Calculated properties

Crystal  Symmetry  Method  Result  expt.
Al1 B2 Cr2  P4/mbm  DFT (r2SCAN)  principal EFG component Vzz at the Cr site -0.21 ×10²¹ V/m²; EFG asymmetry parameter η at the Cr site 0.32; Cr NQCC (absolute value) 0.775 MHz; highest zero-field quadrupole resonance frequency of the Cr nuclei 0.394 MHz; principal EFG component Vzz at the Al site -0.21 ×10²¹ V/m²; EFG asymmetry parameter η at the Al site 0.00  -
Au1 Tm1  Cmcm  DFT (r2SCAN)  ε′(633 nm) -9.8; absorptive part ε2 of the complex permittivity for 633 nm light 16  -
Mg2PtGe2  C2/m  DFT (r2SCAN)  minimum Pt–Ge interatomic distance 2.48 Å; distance between nearest germanium atoms 2.51 Å; minimum Mg–Ge interatomic distance 2.73 Å; minimum Mg–Pt interatomic distance 2.76 Å  -
ordered Zr0.5Ti0.5Mo7  Cmmm  DFT (r2SCAN)  Drude plasma frequency 6.07 eV; r.m.s. Fermi speed 6.84 ×10⁵ m/s; bulk resistivity × electron mean free path 9.99 ×10⁻¹⁶ Ω m²; smallest intraband plasma frequency 5.68 eV; plasma frequency along the direction where it is highest 6.42 eV; product of resistivity and electron mean free path along the most favourable axis 9.06 ×10⁻¹⁶ Ω m²  -
Ag2AsPS4  P1  r2SCAN+rVV10  3p orbital population per S atom (occupied states) 4.5; occupied S 3p band centre relative to the VBM -3.18 eV  -
Mg3In2Ga2  P-1  DFT (r2SCAN)  distance between nearest gallium atoms 2.65 Å; minimum Mg–Ga interatomic distance 2.78 Å; minimum In–Ga interatomic distance 2.86 Å  -
Br6 Cs1 Hg1 Sc1  P312  hybrid DFT (HSE06)  calculated Eg 3.27 eV  -
Ba1 Cl9 Cs3 Ge2  P-3m1  r2SCAN+rVV10  Ge NQCC (absolute value) 0.875 MHz; highest zero-field quadrupole resonance frequency of the Ge nuclei 0.146 MHz  -
Mg1 Rh5 Y4  P4/mmm  DFT (r2SCAN)  absorptive part of the interband relative permittivity at 3 eV 8.6; absorptive part of the interband relative permittivity at 5 eV 9.2  -
K3Y2PuS6  C2/m  r2SCAN+rVV10  Bader partial charge averaged over K sites 0.80 e; Bader partial charge averaged over Y sites 2.03 e; Bader partial charge averaged over Pu sites 1.83 e; Bader partial charge averaged over S sites -1.38 e  -
C14H13BrF4N2O  P-1  r2SCAN+rVV10  minimum C–Br interatomic distance 1.88 Å  -
B2 HfCo  Pm-3m  DFT (r2SCAN)  N(EF) 0.38 per eV per atom  -
Fe1 Hf2 La1 N4  Cmcm  DFT (r2SCAN)  5d-projected local density of states at the Fermi level per eV per lanthanum atom 0.073; 4f-projected local density of states at the Fermi level per eV per lanthanum atom 0.042; 3d-projected local density of states at the Fermi level per eV per iron atom 0.76; 5d-projected local density of states at the Fermi level per eV per hafnium atom 0.11; 2p-projected local density of states at the Fermi level per eV per nitrogen atom 0.071  -
Ba4 Bi3 Mn1 O12  Im-3m  DFT (r2SCAN)  magnetic moment 0.00 μ_B/atom  -
Cl1 Cu1 Te2  P2_1/c  hybrid DFT (HSE06)  calculated smallest direct band-gap energy Eg,dir 1.55 eV; bandgap calculated with spin–orbit coupling (SOC) 1.17 eV; calculated Eg^dir (with SOC) 1.54 eV  optical gap 1.2 eV (single crystal, 298 K, spectral reflectance)
La4N2SeS2  C2/m  r2SCAN+rVV10  n-type DOS effective mass 1.8 m0; effective density of states for electrons at room temperature 6.1e+19 cm^-3; energy separation between the two lowest conduction bands 1.14 eV; valence-band hole effective mass 0.88 m0; hole density-of-states effective mass 1.3 m0; 300 K effective density of valence-band states NV 3.7e+19 cm^-3  -